G0W0@ωB97X-D3(BJ)//ωB97X-D3(BJ) run on gaseous AlMe2(OEt), name: ethoxodimethylaluminium (remark: not checked against measurements) finished: ionisation energy of occupied level 8, counted from the highest, degenerate levels grouped = 14.4 eV, ionisation energy of occupied level 9, counted from the highest, degenerate levels grouped = 15.8 eV, ionisation energy of occupied level 10, counted from the highest, degenerate levels grouped = 16.4 eV, ionisation energy of occupied level 11, counted from the highest, degenerate levels grouped = 20.3 eV, ionisation energy of occupied level 12, counted from the highest, degenerate levels grouped = 21.9 eV, ionisation energy of occupied level 13, counted from the highest, degenerate levels grouped = 23.9 eV
G0W0@ωB97X-D3(BJ)//ωB97X-D3(BJ) run on gaseous ZnCl2(AsH3), name: (arsine)dichlorozinc (remark: not checked against measurements) finished: ionisation energy of occupied level 8, counted from the highest, degenerate levels grouped = 22.4 eV, ionisation energy of occupied level 9, counted from the highest, degenerate levels grouped = 23.9 eV, ionisation energy of occupied level 10, counted from the highest, degenerate levels grouped = 24.2 eV
G0W0@ωB97X-D3(BJ)//ωB97X-D3(BJ) run on gaseous ZnCl(StBu), name: (tert-butanethiolato)chlorozinc (remark: not checked against measurements) finished: ionisation energy of occupied level 8, counted from the highest, degenerate levels grouped = 13.6 eV, ionisation energy of occupied level 9, counted from the highest, degenerate levels grouped = 14.3 eV, ionisation energy of occupied level 10, counted from the highest, degenerate levels grouped = 15.6 eV, ionisation energy of occupied level 11, counted from the highest, degenerate levels grouped = 15.7 eV, ionisation energy of occupied level 12, counted from the highest, degenerate levels grouped = 17.6 eV, ionisation energy of occupied level 13, counted from the highest, degenerate levels grouped = 18.0 eV
G0W0@ωB97X-D3(BJ)//ωB97X-D3(BJ) run on gaseous InMe3(NMe3), name: trimethyl(trimethylamine)indium (remark: not checked against measurements) finished: ionisation energy of occupied level 8, counted from the highest, degenerate levels grouped = 14.8 eV, ionisation energy of occupied level 9, counted from the highest, degenerate levels grouped = 16.7 eV, ionisation energy of occupied level 10, counted from the highest, degenerate levels grouped = 17.1 eV, ionisation energy of occupied level 11, counted from the highest, degenerate levels grouped = 20.5 eV, ionisation energy of occupied level 12, counted from the highest, degenerate levels grouped = 20.7 eV, ionisation energy of occupied level 13, counted from the highest, degenerate levels grouped = 21.1 eV
G0W0@ωB97X-D3(BJ)//ωB97X-D3(BJ) run on gaseous Ga(SH)3, name: tris(sulfanyl)gallium (remark: not checked against measurements) finished: ionisation energy of occupied level 8, counted from the highest, degenerate levels grouped = 23.0 eV, ionisation energy of occupied level 9, counted from the highest, degenerate levels grouped = 27.1 eV
G0W0@ωB97X-D3(BJ)//ωB97X-D3(BJ) run on gaseous GaCl2(hfac), name: dichloro(hexafluoroacetylacetonato)gallium (remark: not checked against measurements) finished: ionisation energy of occupied level 8, counted from the highest, degenerate levels grouped = 14.8 eV, ionisation energy of occupied level 9, counted from the highest, degenerate levels grouped = 15.3 eV, ionisation energy of occupied level 10, counted from the highest, degenerate levels grouped = 15.8 eV, ionisation energy of occupied level 11, counted from the highest, degenerate levels grouped = 16.1 eV, ionisation energy of occupied level 12, counted from the highest, degenerate levels grouped = 16.7 eV, ionisation energy of occupied level 13, counted from the highest, degenerate levels grouped = 17.0 eV
G0W0@ωB97X-D3(BJ)//ωB97X-D3(BJ) run on gaseous SeMe(SiH3), name: methyl(silyl)selenium (remark: not checked against measurements) finished: ionisation energy of occupied level 8, counted from the highest, degenerate levels grouped = 20.7 eV, ionisation energy of occupied level 9, counted from the highest, degenerate levels grouped = 23.9 eV
G0W0@ωB97X-D3(BJ)//ωB97X-D3(BJ) run on gaseous GeH3Et, name: ethylgermane (remark: not checked against measurements) finished: ionisation energy of occupied level 8, counted from the highest, degenerate levels grouped = 20.7 eV, ionisation energy of occupied level 9, counted from the highest, degenerate levels grouped = 24.4 eV
G0W0@ωB97X-D3(BJ)//ωB97X-D3(BJ) run on gaseous SbCl3(NHMe2), name: trichloro(dimethylamine)antimony (remark: not checked against measurements) finished: ionisation energy of occupied level 8, counted from the highest, degenerate levels grouped = 14.2 eV, ionisation energy of occupied level 9, counted from the highest, degenerate levels grouped = 14.9 eV, ionisation energy of occupied level 10, counted from the highest, degenerate levels grouped = 16.2 eV, ionisation energy of occupied level 11, counted from the highest, degenerate levels grouped = 16.5 eV, ionisation energy of occupied level 12, counted from the highest, degenerate levels grouped = 17.8 eV, ionisation energy of occupied level 13, counted from the highest, degenerate levels grouped = 18.0 eV
G0W0@ωB97X-D3(BJ)//ωB97X-D3(BJ) run on gaseous Mg(NHMe)(NEtMe), name: (ethylmethylamido)(methylamido)magnesium (remark: not checked against measurements) finished: ionisation energy of occupied level 8, counted from the highest, degenerate levels grouped = 14.2 eV, ionisation energy of occupied level 9, counted from the highest, degenerate levels grouped = 14.8 eV, ionisation energy of occupied level 10, counted from the highest, degenerate levels grouped = 15.4 eV, ionisation energy of occupied level 11, counted from the highest, degenerate levels grouped = 15.8 eV, ionisation energy of occupied level 12, counted from the highest, degenerate levels grouped = 19.1 eV, ionisation energy of occupied level 13, counted from the highest, degenerate levels grouped = 20.8 eV